compound & case & theory & remark & result \\
\hline
loss of one H atom from adsorbed RuHCl(CO)$_3$ to the Ru(0001) surface, leaving RuCl(CO)$_3$* and H* & - & harmonic transition-state theory on r²SCAN+rVV10//rev-vdW-DF2 & the same calculation in rev-vdW-DF2 missed its lab check on barriers & common logarithm of the rate constant of the back reaction in s⁻¹ per site, at 300 °C and unit coverages 5.8 \\
Si$_3$H$_8$* → SiH$_3$SiH$_2$SiH$_2$* + H* on the Si/Ti-terminated C54-TiSi$_2$(131) surface (lattice parameters a < b < c) & - & harmonic transition-state theory on rev-vdW-DF2 & this method missed its lab check on barriers; a bond is so stretched that an adsorbate may be little more than its pieces; it probably has a faster way to split & common logarithm of the rate constant of the back reaction in s⁻¹ per site, at 300 °C and unit coverages 7.3 \\
the reaction NH3* + O* → NH2* + OH* on Mo(321) & - & harmonic transition-state theory on r²SCAN+rVV10//rev-vdW-DF2 & the same calculation in rev-vdW-DF2 missed its lab check on barriers & common logarithm of the rate constant of the back reaction in s⁻¹ per site, at 300 °C and unit coverages 2.8 \\
surface step MoO$_2$Br$_2$* + SiCl$_3$* → MoO$_2$Br* + SiBrCl$_3$* on the silicon-terminated (112) face of tetragonal MoSi$_2$ & - & harmonic transition-state theory on r²SCAN+rVV10//rev-vdW-DF2 & the same calculation in rev-vdW-DF2 missed its lab check on barriers; the surface itself rearranges; further bonds break past the saddle & common logarithm of the rate constant of the back reaction in s⁻¹ per site, at 300 °C and unit coverages 7.1 \\
loss of one Cl atom from adsorbed SiH$_2$Cl$_2$ to the Rh(111) surface, leaving SiH$_2$Cl* and Cl* & - & harmonic transition-state theory on RPBE//rev-vdW-DF2 & it probably has a faster way to split; only an estimate, as no saddle converged; a reactant or product has no intact minimum & common logarithm of the rate constant of the back reaction in s⁻¹ per site, at 300 °C and unit coverages 3.1 \\
surface reaction PtCl2(CO)2(ads) + SiH3(ads) → PtCl(CO)2(ads) + SiH3Cl(ads) on Si-terminated PtSi(011) (lattice parameters b < a < c) & - & harmonic transition-state theory on optB88-vdW//rev-vdW-DF2 & the same calculation in rev-vdW-DF2 missed its lab check on barriers; a bond is so stretched that an adsorbate may be little more than its pieces; the barrier may be far too high, as the path may not begin at the reactant's lowest pose; further bonds break past the saddle & common logarithm of the rate constant of the back reaction in s⁻¹ per site, at 300 °C and unit coverages 8.8 \\
the reaction SiCl* + H* → HCl* + Si* on Ni-terminated δ-Ni2Si(100) (axes b < a < c) & - & harmonic transition-state theory on r²SCAN+rVV10//rev-vdW-DF2 & the same calculation in rev-vdW-DF2 missed its lab check on barriers; the surface itself rearranges & common logarithm of the rate constant of the back reaction in s⁻¹ per site, at 300 °C and unit coverages 9.1 \\
elementary step Si$_2$H$_6$* + I* → SiH$_3$SiH$_2$* + HI* on Cu(111) & - & harmonic transition-state theory on r²SCAN+rVV10//rev-vdW-DF2 & the same calculation in rev-vdW-DF2 missed its lab check on barriers; close to its periodic image, so may depend on the cell's size; only an estimate, as no saddle converged & common logarithm of the rate constant of the back reaction in s⁻¹ per site, at 300 °C and unit coverages 11.4 \\
cyclo[C(CH$_2$CH$_3$)CH$_2$CH$_2$CH$_2$CH]* + * → cyclo[C(CH$_2$CH$_3$)CH$_2$CH$_2$CHCH]* + H* over Ni(111) & - & harmonic transition-state theory on RPBE//rev-vdW-DF2 & - & common logarithm of the rate constant of the back reaction in s⁻¹ per site, at 300 °C and unit coverages 8.5; common logarithm of the reaction probability per molecule striking the surface from the gas at 300 °C -13.0 \\
reaction AlH(Me-amd)* → Al(Me-amd)* + H* on Ir(111) & Me-amd: N,N'-dimethylacetamidinate & harmonic transition-state theory on rev-vdW-DF2 & this method missed its lab check on barriers & common logarithm of the rate constant of the back reaction in s⁻¹ per site, at 300 °C and unit coverages 12.7 \\
Langmuir–Hinshelwood step SiI* + H* → HI* + Si* on Si-terminated NbSi$_2$(10$\bar{1}$2) & - & harmonic transition-state theory on r²SCAN+rVV10//rev-vdW-DF2 & the same calculation in rev-vdW-DF2 missed its lab check on barriers; the saddle is mainly another motion than the bond's breaking & common logarithm of the rate constant of the back reaction in s⁻¹ per site, at 300 °C and unit coverages 8.6 \\
the reaction SiH2CH3* → SiHCH3* + H* on Si-terminated TaSi2(10-12) & - & harmonic transition-state theory on RPBE//rev-vdW-DF2 & the surface itself rearranges; further bonds break past the saddle & common logarithm of the rate constant of the back reaction in s⁻¹ per site, at 300 °C and unit coverages 10.2 \\
the reaction TiHBr3* → TiBr3* + H* on Al-terminated Al3Ti(110) & - & harmonic transition-state theory on r²SCAN+rVV10//rev-vdW-DF2 & the same calculation in rev-vdW-DF2 missed its lab check on barriers; may include the slab's own magnetism; the program warned about an electronic state & common logarithm of the rate constant of the back reaction in s⁻¹ per site, at 300 °C and unit coverages 9.6 \\
surface step WCl$_6$* + SiI$_3$* → WCl$_5$* + SiClI$_3$* on the silicon-terminated (112) face of tetragonal WSi$_2$ & - & harmonic transition-state theory on r²SCAN+rVV10//rev-vdW-DF2 & the same calculation in rev-vdW-DF2 missed its lab check on barriers; an adsorbate has partly split; only an estimate, as no saddle converged; further bonds break past the saddle & common logarithm of the rate constant of the back reaction in s⁻¹ per site, at 300 °C and unit coverages -0.8 \\
the reaction CH3CH* → CH3C* + H* on W(110) & - & harmonic transition-state theory on r²SCAN+rVV10//rev-vdW-DF2 & the same calculation in rev-vdW-DF2 missed its lab check on barriers & common logarithm of the rate constant of the back reaction in s⁻¹ per site, at 300 °C and unit coverages 2.1 \\
reaction of adsorbed TiF$_4$ with adsorbed AlH$_2$ to give adsorbed AlH$_2$F and adsorbed TiF$_3$ on Al-terminated γ-TiAl(110) & - & harmonic transition-state theory on r²SCAN+rVV10//rev-vdW-DF2 & the same calculation in rev-vdW-DF2 missed its lab check on barriers; a bond is so stretched that an adsorbate may be little more than its pieces; the energy of spin polarization is rev-vdW-DF2's; the slab's lower magnetic state isn't used & common logarithm of the rate constant of the back reaction in s⁻¹ per site, at 300 °C and unit coverages 10.5 \\
breakup of surface-bound CH$_2$CC into an adsorbed CHCC fragment and one hydrogen adatom on the scandium/silicon-terminated (010) face of ScSi (c the shortest axis, b the longest) & - & harmonic transition-state theory on optB88-vdW//rev-vdW-DF2 & the same calculation in rev-vdW-DF2 missed its lab check on barriers; the program warned about an electronic state & common logarithm of the rate constant of the back reaction in s⁻¹ per site, at 300 °C and unit coverages 3.6 \\
reaction Al(CH$_3$)$_3$* + CuI* → Al(CH$_3$)$_3$I* + Cu* on the Al-terminated θ-CuAl$_2$(001) surface & - & harmonic transition-state theory on RPBE//rev-vdW-DF2 & the surface itself rearranges; only an estimate, as no saddle converged; further bonds break past the saddle & common logarithm of the rate constant of the back reaction in s⁻¹ per site, at 300 °C and unit coverages 7.8 \\
SiICH$_2$CHCH$_2$* → CH$_2$CHCH$_2$* + SiI* on Ni/Si-terminated NiSi(111) & - & harmonic transition-state theory on r²SCAN+rVV10//rev-vdW-DF2 & the same calculation in rev-vdW-DF2 missed its lab check on barriers & common logarithm of the rate constant of the back reaction in s⁻¹ per site, at 300 °C and unit coverages -3.2 \\
elementary step CNH$_2$* → NH$_2$* + C* on Al$_3$Ta(110) with Al termination & - & harmonic transition-state theory on RPBE//rev-vdW-DF2 & a lower minimum than the products' lies just after the saddle & common logarithm of the rate constant of the back reaction in s⁻¹ per site, at 300 °C and unit coverages 0.4 \\
the reaction AlH2(CH3)* → AlH(CH3)* + H* on Al/Ni-terminated NiAl(110) & - & harmonic transition-state theory on r²SCAN+rVV10//rev-vdW-DF2 & the same calculation in rev-vdW-DF2 missed its lab check on barriers & common logarithm of the rate constant of the back reaction in s⁻¹ per site, at 300 °C and unit coverages 9.5; common logarithm of the reaction probability per molecule striking the surface from the gas at 300 °C 0.0 \\
CH$_3$C(CH$_3$)N(a) → CH$_3$C(CH$_2$)N(a) + H(a) on CoSi(100)-Co/Si & - & harmonic transition-state theory on r²SCAN+rVV10//rev-vdW-DF2 & the same calculation in rev-vdW-DF2 missed its lab check on barriers; the energy of spin polarization is rev-vdW-DF2's; the slab's lower magnetic state isn't used & common logarithm of the rate constant of the back reaction in s⁻¹ per site, at 300 °C and unit coverages 8.2 \\
the reaction SiCl3I* → SiCl2I* + Cl* on Ru/Si-terminated CsCl-type RuSi(110) & - & harmonic transition-state theory on RPBE//rev-vdW-DF2 & only an estimate, as no saddle converged & common logarithm of the rate constant of the back reaction in s⁻¹ per site, at 300 °C and unit coverages 0.2; common logarithm of the reaction probability per molecule striking the surface from the gas at 300 °C -11.9 \\
Cl–H bond cleavage in adsorbed HCl, leaving Cl* and H*, on TiN(100) with mixed N/Ti termination & - & harmonic transition-state theory on r²SCAN+rVV10//rev-vdW-DF2 & the same calculation in rev-vdW-DF2 missed its lab check on barriers; no saddle, as the path falls straight to the products; a reactant or product has no intact minimum & common logarithm of the rate constant of the back reaction in s⁻¹ per site, at 300 °C and unit coverages 0.6 \\
the reaction RuCl4* + AlCl2* → AlCl3* + RuCl3* on Al-terminated RuAl(100) & - & harmonic transition-state theory on RPBE//rev-vdW-DF2 & a bond is so stretched that an adsorbate may be little more than its pieces; the saddle is only one stage's, and another may be higher; DFT didn't follow the whole path & common logarithm of the rate constant of the back reaction in s⁻¹ per site, at 300 °C and unit coverages 0.0 \\
the reaction SiH3N(C(CH3)(NCH3))(CH3)* → SiH2N(C(CH3)(NCH3))(CH3)* + H* on Co(0001) & - & harmonic transition-state theory on RPBE//rev-vdW-DF2 & it probably has a faster way to split; only an estimate, as no saddle converged; a reactant or product has no intact minimum & common logarithm of the rate constant of the back reaction in s⁻¹ per site, at 300 °C and unit coverages 3.9 \\
the reaction Mo(NH2)Cl* → Mo(NH)Cl* + H* on Mo/N-terminated β-Mo2N(001) & - & harmonic transition-state theory on rev-vdW-DF2 & this method missed its lab check on barriers & common logarithm of the rate constant of the back reaction in s⁻¹ per site, at 300 °C and unit coverages 1.7 \\
loss of one H atom from adsorbed CH$_4$ to the Pt(111) surface, leaving CH$_3$* and H* & - & harmonic transition-state theory on RPBE//rev-vdW-DF2 & - & common logarithm of the rate constant of the back reaction in s⁻¹ per site, at 300 °C and unit coverages 6.4; common logarithm of the reaction probability per molecule striking the surface from the gas at 300 °C -10.2 \\
CH$_3$NC(CH$_3$)NC* → CH$_3$CNCH$_3$* + CN* on Al/Rh-terminated RhAl(110) & - & harmonic transition-state theory on optB88-vdW//rev-vdW-DF2 & the same calculation in rev-vdW-DF2 missed its lab check on barriers; a lower minimum than the products' lies just after the saddle & common logarithm of the rate constant of the back reaction in s⁻¹ per site, at 300 °C and unit coverages 3.7 \\